Computed values

crystal & space group & case & theory & remark & result \\
\hline
Hg$_3$AsI$_3$ & Pm, No. 6 & - & WC & doubtful: it includes the strain energy of another functional's geometry & ΔH$_f$ -0.3 eV/atom \\
GeCl$_3$ & R-3, No. 148 & - & r²SCAN+D3(BJ) & - & 50th-percentile optical transition energy 9.176 eV \\
MoAsF$_6$ & R-3, No. 148 & - & DFT-PBEsol & - & mean atomic volume 14 Å³ per atom \\
ordered Ta$_{0.25}$Nb$_{0.75}$Au$_2$ & Immm, No. 71 & - & hybrid DFT (HSE06) & - & theoretical electronic band gap 0.0 eV \\
stannite InMn$_2$CuSe$_4$ & - & +0.5% uniaxial deformation along [110] & DFT-PBEsol & - & average electron effective mass 0.26 m_0 \\
HfCrF$_6$ & R-3, No. 148 & - & DFT-PBEsol & - & ΔH$_f$ -3.2 eV/atom \\
K5AgO2Se & P4/mmm & -2% uniaxial strain along [001] & hybrid DFT (HSE06) & - & theoretical electronic band gap 2.8 eV \\
SnPdSc & P-62m, No. 189 & - & LAK & - & DOS near E$_F$ (about ±0.2 eV) 0.297 states/eV per atom \\
Ag6CdGe & P4/mmm & - & PET-OMat-S (machine-learned potential) & without LO-TO splitting & ω$_{max}$(Γ) 146 1/cm \\
NbRu5Ge4 & P4/mmm & - & LAK & - & DOS near E$_F$ (about ±0.2 eV) 0.418 states/eV per atom \\
Ta$_2$Na$_2$Se$_3$S & P3m1, No. 156 & biaxial ε$_∥$ = +1%, (0001) plane & GLLB-SC & - & hole conductivity effective mass (directional harmonic mean) 0.771 m_0 \\
KGa6 & Pm-3m & - & DFT-PBEsol & - & ΔH$_f$ 0.1 eV/atom \\
CrP$_2$Se$_6$ & R3, No. 146 & - & hybrid DFT (HSE06) & doubtful: it includes the strain energy of another functional's geometry & ΔH$_f$ -0.3 eV/atom \\
CBr3F & Pnma & - & PBEsol+D3(BJ) & doubtful & hole conductivity effective mass (directional harmonic mean) 2.658 m_0 \\
Bi$_2$Cd$_4$O & I4/mmm, No. 139 & constrained to the Ca$_4$Bi$_2$O lattice & vdW-DF-C09 & - & DOS near E$_F$ (about ±0.2 eV) 0.416 states/eV per atom \\
ordered Zr$_{0.125}$Ti$_{0.875}$S & P-6m2, No. 187 & - & DFT (r2SCAN) & - & mean atomic volume 15 Å³ per atom \\